{"compound": "gas-phase reaction AlH2Me → AlH + CH4", "method": "PBE0-D3(BJ)", "remark": "not checked against measurements", "molar entropy of activation for one step at 298 K and 1 bar [J/(mol K)]": 1}
{"compound": "amorphous In-Ga-Zn-O (In:Ga:Zn = 2:1:3)", "system": "O atom (bonded to 2 In, 1 Ga and 1 Zn; 2.55 Å from the defect) at an O vacancy (charge 0; the missing O was bonded to 1 Ga and 3 Zn; nearest metals Ga at 1.6 Å, Zn at 1.7 Å, Zn at 1.9 Å, Zn at 2.4 Å and Zn at 3.4 Å)", "method": "DFT (r2SCAN)", "remark": "such values missed their lab check; a learned potential made the glass", "NQCC C_Q for ¹⁷O [MHz]": 3.32, "asymmetry parameter η of the electric field gradient tensor": 0.64}
{"compound": "cubic BAs", "space_group": "F-43m", "system": "C on As's site next to Si on B's site, charge 0, C3v symmetry, atom: the defect's Si, with 1 C, 3 As and 3 B as neighbours", "method": "DFT (r2SCAN)", "largest wavenumber from the one-atom partial Hessian (rest of the lattice frozen) [cm^-1]": 455, "Einstein wavenumber along the intermediate principal axis (all other atoms fixed) [cm^-1]": 415, "Einstein-oscillator wavenumber ν̃_E for one atom vibrating along its axis of smallest force constant in an otherwise rigid lattice [cm^-1]": 415}
{"compound": "monoclinic zirconia", "system": "Ge replacing Zr neighboring Ge replacing Zr, charge -1, spin 1/2, about C1 symmetry, nucleus: Ge with 3 O at 1.83 to 1.87 Å, part of the defect and with the most spin", "method": "r²SCAN on HSE06 geometries", "remark": "this charge is never the stable one", "CQ(⁷³Ge) [MHz]": 33.3, "Voronoi spin population of the atom [electrons]": 0.471}
{"compound": "O vacancy with 2 N in place of 2 O beside it near the interface of amorphous HfO2 on amorphous In2O3", "system": "1.0 Å into the amorphous HfO2 from interface 1", "method": "TASK", "remark": "one site in one model; a metastable level in HSE06; involves a charge at which two N have bonded as N2 or its anion; the defect moves or rebonds away from this site; includes a wider rearrangement of the stack; the same calculation in HSE06 missed its lab check", "Et − Ev (+3/+2), a-In2O3 [eV]": 1.43}
{"compound": "Si4O5N2/Si(001)", "system": "Si atom (bonded to 1 O at 1.61 Å, 2 N at 1.74 to 1.76 Å and 1 Cl at 2.04 Å; bonded to the added Cl; 1.8 Å into the amorphous Si4O5N2 from the interface) at a Si dangling bond (backed by two N and one O) with added Cl (charge 0; 2.3 Å into the amorphous Si4O5N2 from the interface) in a stack", "method": "HSE06 ΔSCF", "remark": "atoms' shifts narrowly missed their lab check; one small model of the interface; the frozen core made Si's shifts 12% too large in test molecules", "Si 2p core-level shift relative to the same atom in the defect-free structure [eV]": 0.75}
{"compound": "AlN (aluminum nitride)", "system": "S replacing N neighboring a native N interstitial, charge 0, Cs symmetry, local vibrational mode: the 2nd highest of 2", "method": "HSE06 at r²SCAN's lattice", "remark": "may lie within the host's longitudinal optical band", "vibrational wavenumber in the harmonic approximation using a cell with 72 sites and a single k point [cm^-1]": 925}
{"compound": "HCO adsorbed on the (10-15) face of ruthenium with an existing adlayer of 1.8 acac/nm²", "system": "1.69 nm² cell, acac: acetylacetonate", "method": "RPBE//rev-vdW-DF2", "remark": "the same calculation in rev-vdW-DF2 missed its lab check on clean surfaces", "reaction energy to form it from the gases CH4, H2O and H2 [eV]": 1.49}
{"compound": "GeS2 (amorphous)", "system": "reaction Ge-S + H2 → Ge-H + H-S of one molecule with one Ge-S bond, lowest found in a search over such bonds", "method": "r²SCAN+rVV10", "remark": "this method missed its lab check on reaction energies; a learned potential made the glass; the attacked bond doesn't fully break", "net reaction energy E_rxn (reference: molecule in vacuum and empty glass matrix, negative values favorable) [eV]": -0.63}
{"compound": "amorphous In-Ga mixed oxide with a molar In-to-Ga ratio of 3:1", "system": "O atom (of a hydroxyl; neighbours Ga at 1.88 Å (which has 5 O), In at 2.16 Å (6 O), In at 2.63 Å (6 O); H at 0.991 Å; 0.99 Å from the defect) at interstitial H (charge -1; as a hydroxyl; nearest metals Ga at 2.3 Å, Ga at 2.4 Å, In at 2.8 Å, In at 3.0 Å and In at 3.1 Å)", "method": "LAK on r²SCAN geometries", "remark": "such values missed their lab check; a learned potential made the glass; it may ionize in a larger cell; metals trap two of the electrons, and in HSE06 such forms are almost never as stable as charge +1; the sign means little, as η is near 1", "NQCC C_Q for ¹⁷O [MHz]": 5.57, "asymmetry parameter η of the electric field gradient tensor": 0.90}
{"compound": "aqueous oxidation of the Si-H bond of Si(OSiH3)(SiH3)2-H (a cluster model of silicon's native oxide) by peracetic acid with HF", "system": "3 further explicit waters, etchant at 1 mol/L, its parts already together, an alternative to the lowest path found, one-step oxidation", "method": "LC-ωPBE-D3(BJ)/SMD//B3LYP-D4", "remark": "this method missed its lab check", "maximum Gibbs energy rise from the reactants or any minimum to a later transition state at 25 °C [kJ mol⁻¹]": 167.9}
{"compound": "reaction SiH3Cl* → SiH3* + Cl* on Si-terminated C54-TiSi2(111) precovered with 3.9 (Cp) per nm²", "system": "1.82 nm² cell", "method": "r²SCAN+rVV10//rev-vdW-DF2", "remark": "the same calculation in rev-vdW-DF2 missed its lab check on clean surfaces' barriers; the layer has a lower arrangement that the search missed; the surface itself rearranges; DFT didn't follow the whole path; the clean surface's value is doubtful; the clean surface's cell may differ in width; it binds differently on the clean surface", "ETS(covered) − ETS(clean), both relative to the gas phase [eV]": 0.83}